Relaxed structures from a DFT study of interstitial O near the interface of amorphous Al2O3 on bixbyite In2O3(001)

They can include metastable forms and reference structures, such as a clean host or a free molecule. Learned potentials proposed many of the starting structures, and made any amorphous part.

A periodic cell (Al44In48O139, charge +1, net moment 1 μB), relaxed in r2SCAN:
231
Lattice="10.1571 0 0 0 10.1571 0 0 0 26.5713" pbc="T T T"
O 9.776 3.116 0.082
O 2.116 4.523 0.142
O 3.908 9.329 0.33
O 6.134 3.785 0.481
In 0.143 4.925 1.024
In 2.608 7.734 0.98
In 0.208 9.782 1.083
In 8 2.587 1.195
In 2.697 2.745 1.213
In 7.632 7.692 1.177
In 5.279 0.491 1.292
In 5.181 5.514 1.275
O 9.348 1.176 2.149
O 1.184 6.395 2.121
O 6.328 9.043 2.143
O 4.144 4.013 2.245
O 3.937 6.81 2.389
O 1.71 9.129 2.428
O 3.659 1.298 2.543
O 8.769 4.112 2.482
O 6.74 6.287 2.511
O 9.08 8.615 2.48
O 6.519 1.672 2.641
O 1.353 3.619 2.607
In 7.837 0.079 3.373
In 2.627 5.198 3.356
In 9.995 2.674 3.716
In 0.477 7.73 3.677
In 5.52 7.741 3.705
In 4.923 2.657 3.761
In 2.661 0.136 4.012
In 7.783 5.198 4.05
O 1.363 1.703 4.834
O 6.442 3.659 4.824
O 9.091 6.788 4.803
O 4 8.712 4.769
O 8.752 1.26 4.885
O 3.655 4.118 4.918
O 1.714 6.341 4.884
O 6.786 9.166 4.873
O 6.322 6.417 5.24
O 1.246 9.101 5.216
O 4.101 1.322 5.276
O 9.208 4.021 5.265
In 0.157 0.489 6.245
In 7.776 2.687 6.246
In 0.146 5.573 6.248
In 2.669 7.77 6.235
In 7.753 7.76 6.234
In 5.225 9.961 6.23
In 2.697 2.691 6.251
In 5.221 4.887 6.254
O 6.336 1.359 7.187
O 1.272 4.042 7.213
O 4.099 6.436 7.2
O 9.182 9.11 7.181
O 1.719 1.275 7.588
O 6.804 4.124 7.563
O 8.732 6.354 7.564
O 6.409 8.745 7.632
O 3.637 9.205 7.551
O 9.119 1.724 7.653
O 4.029 3.66 7.684
O 1.335 6.812 7.654
In 7.753 0.164 8.415
In 2.686 5.243 8.449
In 0.499 2.706 8.777
In 5.578 2.708 8.793
In 4.862 7.795 8.766
In 9.953 7.788 8.776
In 2.682 0.172 9.12
In 7.768 5.253 9.109
O 6.421 6.836 9.844
O 6.798 1.291 9.946
O 4.015 1.746 9.938
O 9.12 3.677 9.876
O 1.331 8.768 9.891
O 8.727 9.221 9.944
O 1.714 4.136 9.994
O 3.636 6.391 9.972
O 6.368 4.076 10.316
O 9.195 6.445 10.339
O 4.093 9.163 10.323
O 1.254 1.375 10.362
In 5.196 0.548 11.331
In 7.796 2.728 11.286
In 0.146 4.897 11.314
In 5.257 5.627 11.294
In 2.682 7.836 11.306
In 7.73 7.806 11.291
In 0.12 10.01 11.312
In 2.678 2.696 11.356
O 4.136 4.059 12.178
O 6.285 9.152 12.233
O 1.239 6.45 12.342
O 9.19 1.393 12.381
O 6.425 1.836 12.626
O 6.808 6.385 12.618
O 8.765 4.141 12.657
O 4.031 6.903 12.692
O 9.098 8.784 12.654
O 1.684 9.212 12.664
O 1.373 3.674 12.776
O 3.623 1.337 12.855
In 7.679 0.161 13.423
In 2.739 5.3 13.393
In 4.935 2.787 13.835
In 0.409 7.758 13.807
In 9.992 2.761 13.934
In 5.508 7.785 13.933
In 7.891 5.344 14.167
In 2.548 0.105 14.277
O 3.914 4.362 14.835
O 8.936 7.009 14.904
O 6.971 9.005 14.875
O 4.15 9.1 15.013
O 1.072 1.459 15.104
O 6.731 3.616 15.059
O 8.684 1.16 15.199
O 5.803 1.31 15.181
O 2.105 6.324 15.239
O 6.131 6.21 15.27
O 9.365 4.195 15.377
O 1.108 8.948 15.44
Al 7.263 2.05 15.777
Al 7.985 8.109 15.93
Al 4.768 0.226 16.063
Al 10.132 0.214 16.098
Al 5.984 4.761 16.212
O 3.345 1.238 16.315
Al 3.094 5.005 16.292
O 1.648 3.939 16.453
Al 1.716 7.387 16.647
Al 1.903 2.144 16.757
Al 0.09 4.823 16.753
O 9.12 9.091 16.913
O 4.633 4.118 17.157
O 0.186 6.55 17.252
O 7.028 7.667 17.342
O 7.442 4.906 17.359
O 0.6 1.131 17.543
O 7.334 2.124 17.546
O 5.64 10.021 17.519
O 3.045 6.284 17.579
O 1.433 8.596 17.983
Al 9.838 8.132 18.32
Al 8.009 3.543 18.403
O 9.782 4.002 18.369
Al 7.433 6.334 18.364
O 2.411 2.821 18.528
Al 5.863 8.47 18.458
Al 4.134 3.237 18.583
Al 6.54 0.896 18.695
O 4.188 8.25 18.944
O 5.921 6.509 19.221
Al 0.722 0.719 19.272
Al 3.811 6.437 19.273
Al 2.573 8.772 19.285
O 5.011 1.854 19.384
O 8.744 6.967 19.41
Al 1.074 3.594 19.458
O 6.826 9.45 19.563
O 9.729 9.518 19.617
O 6.913 3.953 19.711
O 4.192 4.592 19.703
O 2.421 0.293 19.772
O 7.71 1.479 20.033
O 2.197 7.263 20.099
O 0.258 2.182 20.2
O 1.8 4.72 20.615
Al 5.876 5.295 20.594
Al 8.221 9.872 20.64
Al 3.921 1.011 20.75
Al 6.471 2.58 20.895
O 4.373 6.36 21.192
Al 8.474 6.819 21.21
Al 1.541 6.317 21.417
O 3.078 2.423 21.522
Al 3.593 4.221 21.464
Al 9.261 2.289 21.605
O 5.541 1.209 21.713
O 7.2 5.753 21.718
O 5.412 3.936 21.781
O 7.866 8.411 21.78
O 3.725 9.493 21.758
O 9.981 6.173 21.912
O 9.131 0.552 22.028
O 7.742 2.99 22.091
Al 3.974 7.74 22.182
O 0.179 3.385 22.563
O 2.335 7.304 22.727
Al 1.863 2.791 22.881
O 1.464 0.919 22.951
O 2.763 4.472 23.032
Al 6.852 4.234 23.071
Al 2.927 10.146 23.182
Al 9.916 4.985 23.317
Al 6.959 8.335 23.327
Al 10.128 0.047 23.385
Al 5.721 1.162 23.447
O 5.222 7.811 23.491
O 0.079 8.537 23.932
O 8.361 4.767 24.039
O 6.904 10.034 23.988
O 4.112 0.876 24.13
O 6.142 2.703 24.165
O 5.957 5.347 24.221
O 0.86 5.812 24.468
O 7.876 7.378 24.461
Al 1.733 7.609 24.465
O 2.54 9.236 24.59
O 1.712 2.985 24.658
O 9.48 1.022 24.782
Al 2.409 4.774 24.905
Al 4.895 6.605 24.866
Al 7.487 5.753 25.297
O 3.17 6.694 25.265
Al 7.912 0.359 25.391
Al 9.425 7.783 25.393
O 4.168 4.416 25.478
Al 0.522 2.122 25.583
Al 5.257 3.007 25.637
Al 3.226 0.328 25.75
O 7.374 4.179 26.335
O 6.016 6.724 26.316
O 0.908 8.022 26.273
O 8.608 9.158 26.328
O 1.605 1.01 26.536
O 6.917 1.233 26.499
O 4.182 1.835 26.466
O 8.855 6.377 26.516

A periodic cell (Al44In48O139, charge +1, net moment 1 μB), relaxed in r2SCAN:
231
Lattice="10.1571 0 0 0 10.1571 0 0 0 26.5713" pbc="T T T"
O 7.071 1.147 0.022
O 9.605 3.264 0.018
O 6.732 4.275 0.02
O 8.815 6.364 0.01
O 1.931 4.57 0.319
O 3.857 9.564 0.347
In 2.656 7.796 0.955
In 7.891 2.729 1.13
In 0.047 5.023 1.122
In 7.578 7.785 1.14
In 0.157 9.839 1.078
In 5.327 0.584 1.237
In 5.337 5.472 1.253
In 2.553 2.848 1.382
O 9.312 1.279 2.145
O 6.294 9.121 2.149
O 4.187 4.068 2.204
O 1.191 6.486 2.161
O 3.998 6.834 2.344
O 1.705 9.201 2.409
O 3.646 1.388 2.499
O 8.716 4.168 2.503
O 6.777 6.367 2.526
O 9.047 8.685 2.475
O 6.493 1.782 2.622
O 1.311 3.739 2.775
In 7.814 0.157 3.342
In 2.667 5.328 3.347
In 9.93 2.703 3.732
In 0.462 7.804 3.67
In 5.51 7.789 3.686
In 4.913 2.718 3.754
In 2.654 0.18 3.981
In 7.771 5.259 4.079
O 1.338 1.726 4.824
O 6.429 3.706 4.836
O 9.092 6.84 4.81
O 3.987 8.755 4.759
O 8.717 1.291 4.903
O 3.651 4.172 4.896
O 1.714 6.4 4.901
O 6.778 9.218 4.861
O 4.089 1.362 5.246
O 6.304 6.467 5.246
O 1.239 9.145 5.214
O 9.179 4.063 5.286
In 0.144 0.518 6.238
In 2.674 2.729 6.217
In 0.144 5.613 6.235
In 2.657 7.813 6.233
In 7.744 7.806 6.223
In 5.214 9.995 6.211
In 7.756 2.72 6.255
In 5.208 4.924 6.25
O 6.316 1.384 7.191
O 1.257 4.068 7.201
O 4.085 6.464 7.199
O 9.177 9.138 7.189
O 3.635 9.234 7.547
O 1.713 1.303 7.58
O 6.78 4.149 7.569
O 8.718 6.381 7.561
O 6.399 8.774 7.629
O 9.104 1.745 7.656
O 4.011 3.679 7.667
O 1.327 6.839 7.66
In 7.744 0.182 8.412
In 2.671 5.26 8.434
In 0.495 2.719 8.765
In 5.553 2.721 8.783
In 4.859 7.81 8.754
In 9.938 7.801 8.771
In 2.669 0.183 9.109
In 7.761 5.263 9.098
O 6.408 6.84 9.843
O 6.779 1.291 9.947
O 4.007 1.744 9.931
O 9.108 3.678 9.867
O 1.322 8.772 9.894
O 1.709 4.139 9.984
O 3.629 6.393 9.962
O 8.713 9.229 9.951
O 6.361 4.075 10.308
O 9.185 6.449 10.339
O 4.083 9.163 10.319
O 1.242 1.375 10.359
In 5.189 0.539 11.328
In 2.673 2.689 11.344
In 7.777 2.718 11.273
In 0.131 4.886 11.298
In 5.24 5.613 11.275
In 2.679 7.827 11.293
In 7.72 7.803 11.283
In 0.116 10.003 11.309
O 4.137 4.036 12.168
O 6.276 9.139 12.247
O 1.232 6.432 12.333
O 9.171 1.37 12.375
O 6.42 1.823 12.638
O 8.745 4.12 12.635
O 6.798 6.373 12.612
O 4.021 6.876 12.681
O 9.094 8.761 12.664
O 1.684 9.195 12.667
O 3.621 1.305 12.845
O 1.349 3.652 12.75
In 7.667 0.142 13.429
In 2.73 5.267 13.37
In 0.425 7.746 13.789
In 4.916 2.734 13.858
In 9.99 2.722 13.907
In 5.504 7.738 13.926
In 7.842 5.292 14.14
In 2.574 0.065 14.281
O 3.81 4.247 14.811
O 8.918 6.99 14.894
O 7.007 8.928 14.874
O 4.16 9.025 15.009
O 1.063 1.4 15.075
O 6.691 3.557 15.092
O 8.68 1.118 15.204
O 5.82 1.195 15.189
O 2.118 6.289 15.229
O 9.315 4.161 15.316
O 6.11 6.144 15.256
O 1.101 8.89 15.458
Al 7.248 1.99 15.784
Al 7.998 8.079 15.991
Al 4.777 0.122 16.097
Al 10.136 0.176 16.09
O 3.355 1.166 16.253
Al 6.02 4.739 16.264
Al 3.035 4.923 16.273
O 1.582 3.855 16.396
Al 1.651 7.314 16.644
Al 1.919 2.082 16.716
Al 0.035 4.746 16.702
O 9.13 9.076 16.943
O 4.617 4.104 17.124
O 0.063 6.5 17.13
O 7.463 4.867 17.389
O 7.065 7.589 17.378
O 0.645 1.063 17.527
O 7.29 2.051 17.549
O 2.793 6.104 17.632
O 5.577 9.872 17.587
O 1.444 8.472 18.039
O 9.757 3.928 18.304
Al 7.99 3.457 18.412
Al 7.603 6.301 18.413
Al 9.846 8.168 18.389
O 2.453 2.771 18.452
Al 4.173 3.188 18.556
Al 5.85 8.273 18.594
Al 6.514 0.795 18.712
O 4.134 7.952 18.957
Al 0.778 0.697 19.268
Al 1.097 3.588 19.332
Al 2.607 8.697 19.349
O 5.017 1.801 19.378
Al 3.307 6.178 19.393
O 6.231 6.592 19.421
O 8.921 6.943 19.455
O 6.812 9.391 19.613
O 9.741 9.545 19.62
O 6.92 3.914 19.711
O 4.279 4.546 19.663
O 2.478 0.251 19.76
O 7.717 1.438 20.016
O 0.325 2.186 20.149
O 1.866 4.901 20.212
O 2.116 7.33 20.326
Al 5.936 5.314 20.595
Al 8.23 9.835 20.668
Al 3.96 1.001 20.771
Al 6.505 2.557 20.909
O 4.296 6.242 21.22
Al 8.583 6.784 21.267
Al 3.722 4.223 21.434
Al 9.305 2.263 21.539
O 3.126 2.46 21.52
Al 1.669 6.152 21.64
O 5.558 1.218 21.746
O 5.475 3.943 21.795
O 7.301 5.695 21.762
O 7.91 8.366 21.814
O 3.766 9.479 21.78
O 9.18 0.54 22.003
O 7.817 2.99 22.029
O 10.062 6.107 22.011
Al 3.991 7.697 22.194
O 0.174 3.39 22.471
O 2.496 4.655 22.667
Al 1.837 2.853 22.815
O 1.504 0.98 22.946
O 2.415 7.319 22.881
Al 7.032 4.266 23.019
Al 2.956 0.006 23.189
Al 0.009 0.072 23.39
Al 10.002 4.935 23.405
Al 6.966 8.264 23.363
Al 5.733 1.173 23.502
O 5.24 7.671 23.491
O 0.076 8.562 23.942
O 6.89 9.989 23.999
O 6.293 2.717 24.086
O 4.126 0.88 24.165
O 8.471 4.668 24.16
O 6.119 5.255 24.274
O 7.93 7.305 24.462
Al 1.739 7.682 24.547
O 1.581 3.184 24.6
O 0.883 5.877 24.57
O 2.438 9.342 24.609
O 9.454 1.079 24.726
Al 4.821 6.443 24.907
Al 2.294 4.841 25.192
Al 5.551 3.705 25.312
O 4.075 4.681 25.29
Al 7.938 0.346 25.361
Al 7.534 5.712 25.368
Al 9.437 7.767 25.395
O 3.149 6.913 25.509
Al 0.399 2.255 25.562
Al 3.046 0.41 25.745
O 3.528 2.169 26.211
O 5.989 6.802 26.301
O 0.867 8.074 26.317
O 8.604 9.135 26.294
O 4.907 2.333 26.444
O 1.414 1.084 26.506

A periodic cell (Al44In48O139, charge +1, net moment 1 μB), relaxed in r2SCAN:
231
Lattice="10.1571 0 0 0 10.1571 0 0 0 26.5713" pbc="T T T"
O 9.768 3.107 0.085
O 2.109 4.514 0.147
O 3.901 9.321 0.334
O 6.129 3.777 0.49
In 0.138 4.916 1.027
In 2.602 7.724 0.982
In 0.202 9.774 1.087
In 7.994 2.578 1.2
In 2.69 2.736 1.217
In 7.625 7.684 1.182
In 5.272 0.483 1.297
In 5.174 5.506 1.28
O 1.178 6.386 2.125
O 6.32 9.034 2.148
O 9.342 1.167 2.153
O 4.138 4.004 2.249
O 3.93 6.802 2.393
O 1.704 9.12 2.432
O 3.652 1.289 2.548
O 8.762 4.104 2.486
O 6.734 6.279 2.515
O 9.073 8.606 2.484
O 6.512 1.663 2.645
O 1.347 3.61 2.611
In 7.83 0.07 3.378
In 2.62 5.189 3.36
In 9.989 2.665 3.72
In 0.471 7.721 3.681
In 5.513 7.732 3.71
In 4.916 2.648 3.766
In 2.655 0.127 4.016
In 7.777 5.189 4.054
O 1.356 1.694 4.838
O 6.435 3.65 4.828
O 9.084 6.779 4.807
O 3.994 8.703 4.774
O 8.746 1.252 4.889
O 3.648 4.109 4.922
O 1.708 6.333 4.888
O 6.78 9.157 4.877
O 6.315 6.408 5.244
O 1.24 9.092 5.221
O 4.094 1.313 5.28
O 9.202 4.012 5.269
In 0.151 0.48 6.249
In 2.663 7.761 6.24
In 7.746 7.751 6.238
In 5.218 9.953 6.234
In 2.69 2.682 6.255
In 7.77 2.679 6.25
In 5.214 4.878 6.259
In 0.139 5.565 6.252
O 6.329 1.35 7.192
O 1.265 4.033 7.217
O 4.093 6.427 7.204
O 9.175 9.101 7.186
O 1.712 1.267 7.592
O 6.798 4.116 7.567
O 8.726 6.345 7.568
O 6.403 8.737 7.637
O 3.631 9.196 7.555
O 9.113 1.716 7.657
O 4.022 3.652 7.688
O 1.328 6.803 7.658
In 7.746 0.155 8.42
In 2.68 5.234 8.453
In 0.492 2.697 8.782
In 5.571 2.699 8.797
In 4.855 7.787 8.77
In 9.946 7.78 8.781
In 2.675 0.164 9.124
In 7.761 5.244 9.113
O 6.414 6.827 9.848
O 4.008 1.737 9.943
O 9.113 3.669 9.88
O 1.325 8.759 9.895
O 8.72 9.212 9.948
O 6.792 1.283 9.95
O 1.707 4.127 9.998
O 3.629 6.382 9.977
O 6.361 4.068 10.32
O 9.189 6.437 10.344
O 4.086 9.154 10.327
O 1.248 1.366 10.367
In 5.189 0.539 11.336
In 7.789 2.72 11.29
In 0.139 4.888 11.318
In 5.25 5.619 11.299
In 2.675 7.827 11.311
In 7.723 7.798 11.295
In 0.114 10.001 11.317
In 2.671 2.688 11.361
O 4.128 4.051 12.183
O 6.278 9.144 12.237
O 1.232 6.442 12.346
O 9.183 1.385 12.386
O 6.418 1.828 12.63
O 6.802 6.376 12.622
O 8.758 4.132 12.661
O 4.024 6.894 12.696
O 9.091 8.775 12.658
O 1.678 9.204 12.668
O 1.366 3.665 12.78
O 3.616 1.329 12.859
In 7.672 0.153 13.428
In 2.732 5.291 13.398
In 4.928 2.779 13.84
In 0.402 7.75 13.812
In 9.985 2.753 13.939
In 5.501 7.777 13.937
In 7.883 5.336 14.172
In 2.541 0.097 14.282
O 3.907 4.354 14.839
O 8.928 7.001 14.908
O 6.964 8.997 14.88
O 4.143 9.092 15.017
O 1.065 1.451 15.109
O 6.724 3.608 15.063
O 8.677 1.152 15.203
O 5.795 1.301 15.186
O 2.098 6.316 15.243
O 6.124 6.201 15.275
O 9.358 4.186 15.382
O 1.101 8.94 15.445
Al 7.256 2.042 15.781
Al 7.978 8.101 15.934
Al 4.76 0.218 16.068
Al 10.125 0.205 16.103
Al 5.977 4.753 16.216
O 3.338 1.23 16.32
Al 3.086 4.997 16.297
O 1.641 3.93 16.458
Al 1.708 7.378 16.652
Al 1.896 2.136 16.762
Al 0.082 4.814 16.758
O 9.112 9.082 16.918
O 4.626 4.11 17.162
O 0.178 6.541 17.256
O 7.021 7.658 17.347
O 7.435 4.897 17.363
O 0.592 1.122 17.548
O 5.634 10.012 17.523
O 7.327 2.116 17.551
O 3.038 6.275 17.584
O 1.426 8.587 17.988
Al 9.83 8.123 18.325
Al 8.002 3.534 18.408
O 9.775 3.994 18.374
Al 7.426 6.326 18.369
O 2.404 2.812 18.533
Al 5.856 8.461 18.462
Al 4.126 3.228 18.588
Al 6.533 0.887 18.699
O 4.181 8.242 18.949
O 5.913 6.5 19.226
Al 0.715 0.71 19.277
Al 3.804 6.428 19.278
Al 2.566 8.763 19.29
O 5.004 1.845 19.388
O 8.737 6.958 19.415
Al 1.067 3.585 19.463
O 6.819 9.441 19.567
O 9.721 9.509 19.622
O 6.906 3.944 19.716
O 4.185 4.583 19.708
O 2.413 0.284 19.777
O 7.702 1.47 20.038
O 2.191 7.254 20.105
O 0.251 2.174 20.206
O 1.792 4.711 20.622
Al 5.869 5.287 20.599
Al 8.214 9.864 20.644
Al 3.914 1.003 20.754
Al 6.464 2.571 20.899
O 4.367 6.351 21.197
Al 8.467 6.811 21.216
Al 1.533 6.309 21.422
O 3.071 2.414 21.526
Al 3.587 4.211 21.469
Al 9.255 2.28 21.611
O 5.534 1.2 21.718
O 7.193 5.744 21.723
O 5.405 3.926 21.785
O 7.857 8.402 21.785
O 3.718 9.484 21.762
O 9.973 6.165 21.918
O 9.123 0.543 22.033
O 7.736 2.981 22.096
Al 3.967 7.731 22.186
O 0.172 3.377 22.57
O 2.328 7.294 22.732
Al 1.857 2.782 22.887
O 1.457 0.91 22.955
O 2.759 4.462 23.038
Al 6.845 4.225 23.075
Al 2.919 10.137 23.187
Al 9.909 4.977 23.322
Al 6.95 8.327 23.332
Al 10.12 0.037 23.39
Al 5.712 1.154 23.451
O 5.214 7.802 23.497
O 0.071 8.527 23.937
O 8.354 4.759 24.044
O 6.896 10.026 23.992
O 4.104 0.868 24.134
O 6.134 2.695 24.168
O 5.95 5.34 24.223
O 0.854 5.802 24.473
O 7.868 7.37 24.465
Al 1.726 7.6 24.47
O 2.531 9.228 24.595
O 1.707 2.974 24.664
O 9.473 1.013 24.786
Al 2.404 4.764 24.91
Al 4.886 6.596 24.872
Al 7.479 5.746 25.301
O 3.162 6.687 25.273
Al 7.904 0.352 25.395
Al 9.417 7.775 25.398
O 4.167 4.412 25.484
Al 0.515 2.113 25.588
Al 5.253 2.999 25.643
Al 3.219 0.321 25.754
O 7.365 4.167 26.332
O 6.01 6.715 26.32
O 0.899 8.014 26.278
O 8.599 9.151 26.333
O 1.599 1.001 26.541
O 6.909 1.226 26.502
O 4.175 1.827 26.47
O 8.847 6.368 26.521

A periodic cell (Al44In48O139, charge +1, net moment 1 μB), relaxed in r2SCAN:
231
Lattice="10.1571 0 0 0 10.1571 0 0 0 26.5713" pbc="T T T"
O 1.317 0.922 0.014
O 9.567 3.146 0.045
O 6.957 4.428 0.211
O 2.057 4.582 0.155
O 3.689 9.114 0.603
In 0.091 4.888 1.037
In 7.783 2.732 1.144
In 2.738 2.825 1.184
In 5.351 5.406 1.242
In 2.467 7.532 1.165
In 7.565 7.696 1.157
In 0.039 9.798 1.203
In 5.099 0.385 1.363
O 9.132 1.234 2.109
O 4.234 3.955 2.235
O 1.067 6.335 2.238
O 6.261 9.044 2.164
O 3.938 6.643 2.428
O 6.394 1.695 2.538
O 8.745 4.106 2.53
O 8.972 8.613 2.534
O 1.566 9.101 2.498
O 3.553 1.296 2.57
O 1.35 3.575 2.601
O 6.745 6.328 2.571
In 7.72 0.108 3.376
In 2.609 5.152 3.397
In 9.93 2.659 3.692
In 5.46 7.692 3.718
In 4.872 2.626 3.791
In 0.386 7.721 3.754
In 2.581 0.114 4.039
In 7.754 5.189 4.085
O 1.288 1.691 4.842
O 6.405 3.629 4.832
O 3.937 8.686 4.761
O 8.687 1.247 4.882
O 3.618 4.08 4.933
O 1.674 6.313 4.921
O 9.038 6.772 4.86
O 6.715 9.154 4.882
O 4.042 1.292 5.289
O 9.175 4.001 5.29
O 6.278 6.394 5.274
O 1.195 9.083 5.273
In 5.176 9.941 6.242
In 0.098 0.482 6.258
In 2.644 2.666 6.267
In 7.74 2.675 6.262
In 5.187 4.862 6.274
In 0.107 5.548 6.282
In 2.63 7.744 6.255
In 7.697 7.749 6.259
O 6.293 1.343 7.193
O 1.241 4.02 7.233
O 4.065 6.414 7.214
O 9.129 9.099 7.194
O 1.677 1.253 7.597
O 6.771 4.11 7.577
O 8.695 6.345 7.587
O 6.365 8.735 7.649
O 3.6 9.183 7.559
O 9.08 1.712 7.666
O 3.994 3.638 7.689
O 1.3 6.79 7.681
In 7.712 0.15 8.427
In 2.658 5.226 8.464
In 0.469 2.688 8.793
In 5.548 2.696 8.803
In 4.829 7.777 8.779
In 9.922 7.781 8.788
In 2.655 0.159 9.127
In 7.74 5.242 9.123
O 3.99 1.731 9.94
O 9.098 3.671 9.88
O 6.397 6.829 9.854
O 1.307 8.758 9.898
O 6.772 1.284 9.953
O 1.69 4.121 10.003
O 3.611 6.376 9.984
O 8.702 9.216 9.953
O 6.345 4.066 10.324
O 4.071 9.153 10.328
O 1.235 1.365 10.37
O 9.174 6.438 10.353
In 5.176 0.538 11.338
In 7.779 2.722 11.29
In 0.131 4.893 11.319
In 5.242 5.621 11.304
In 2.664 7.827 11.314
In 7.712 7.801 11.299
In 0.103 10.002 11.318
In 2.662 2.687 11.361
O 4.121 4.049 12.175
O 6.27 9.146 12.24
O 9.174 1.389 12.378
O 1.226 6.445 12.35
O 6.412 1.83 12.625
O 6.799 6.378 12.622
O 8.755 4.133 12.656
O 4.023 6.898 12.695
O 9.085 8.78 12.659
O 1.677 9.213 12.664
O 1.363 3.67 12.775
O 3.62 1.33 12.852
In 7.666 0.16 13.426
In 2.73 5.291 13.394
In 4.929 2.784 13.838
In 0.404 7.764 13.809
In 9.987 2.755 13.93
In 5.502 7.78 13.938
In 7.897 5.348 14.163
In 2.557 0.101 14.278
O 3.912 4.352 14.826
O 8.939 7.01 14.907
O 6.97 9.003 14.879
O 6.738 3.623 15.046
O 4.156 9.095 15.021
O 1.082 1.466 15.092
O 8.695 1.164 15.191
O 5.818 1.307 15.174
O 2.143 6.335 15.235
O 6.138 6.216 15.271
O 9.38 4.201 15.368
O 1.121 8.953 15.431
Al 7.275 2.06 15.761
Al 7.991 8.113 15.932
Al 4.786 0.224 16.062
Al 10.148 0.221 16.089
Al 6.014 4.77 16.212
O 3.362 1.242 16.287
Al 3.119 5.022 16.288
O 1.67 3.954 16.445
Al 1.753 7.395 16.637
Al 1.927 2.157 16.736
Al 0.11 4.833 16.74
O 9.137 9.095 16.902
O 4.653 4.151 17.149
O 0.221 6.559 17.233
O 7.473 4.915 17.341
O 7.046 7.668 17.349
O 0.63 1.138 17.526
O 7.346 2.148 17.523
O 5.661 10.025 17.521
O 3.076 6.301 17.582
O 1.467 8.605 17.964
Al 9.871 8.128 18.296
Al 8.04 3.548 18.394
O 9.808 4.012 18.358
Al 7.447 6.328 18.368
O 2.443 2.832 18.51
Al 5.896 8.481 18.475
Al 4.158 3.273 18.573
Al 6.571 0.919 18.676
O 4.218 8.269 18.971
Al 0.77 0.726 19.249
O 5.95 6.539 19.241
O 5.044 1.897 19.332
Al 3.836 6.45 19.288
Al 2.59 8.767 19.276
Al 1.106 3.606 19.436
O 8.785 6.958 19.382
O 6.882 9.485 19.55
O 9.783 9.519 19.588
O 6.946 4.024 19.69
O 4.216 4.611 19.717
O 2.463 0.291 19.761
O 7.798 1.542 19.976
O 2.21 7.268 20.102
O 0.317 2.186 20.176
O 1.833 4.72 20.601
Al 5.896 5.348 20.643
Al 8.296 9.873 20.608
Al 3.943 1.009 20.732
Al 6.509 2.65 20.819
O 4.396 6.406 21.198
Al 8.531 6.804 21.175
Al 1.575 6.307 21.43
O 5.647 1.193 21.539
Al 9.268 2.302 21.534
O 3.105 2.397 21.549
Al 3.598 4.191 21.47
O 7.236 5.797 21.743
O 7.966 8.406 21.738
O 5.428 3.949 21.791
O 3.765 9.565 21.83
O 10.009 6.15 21.911
O 9.213 0.568 21.991
O 7.76 3.015 22.043
Al 3.993 7.793 22.183
O 0.17 3.381 22.524
O 2.36 7.325 22.723
Al 1.833 2.792 22.904
O 2.709 4.451 23.02
O 1.562 0.932 23.109
Al 6.027 1.132 23.203
Al 6.859 4.189 23.159
Al 3.125 0.122 23.318
Al 9.889 4.968 23.324
Al 7.066 8.237 23.281
Al 0.005 0.078 23.398
O 5.292 7.841 23.448
O 7.042 9.962 23.873
O 4.458 1.008 24.037
O 0.157 8.587 23.982
O 6.36 2.611 24.102
O 8.388 4.665 24.138
O 6.01 5.348 24.284
O 0.825 5.851 24.455
O 7.953 7.309 24.463
Al 1.793 7.587 24.459
O 2.728 9.22 24.636
O 9.388 1.048 24.745
O 1.56 3.035 24.694
Al 5.002 6.669 24.815
Al 2.323 4.8 24.904
O 4.016 3.755 25.046
O 3.263 6.48 25.131
Al 5.148 2.163 25.338
Al 7.847 0.354 25.366
Al 7.483 5.632 25.401
Al 9.463 7.75 25.396
Al 0.366 2.143 25.6
Al 2.818 0.022 26.12
O 4.741 3.805 26.204
O 0.991 7.969 26.248
O 6.594 1.221 26.317
O 5.97 6.877 26.341
O 8.58 9.176 26.334
O 3.879 1.466 26.456
O 8.864 6.375 26.568
